{"formula": "CsOsF6", "sg": "#166", "case": "uniaxial [1-100] strain of -0.5%", "xc": "DD-RSH-CAM", "largest atomic spin magnetic moment [μ_B]": 2.558}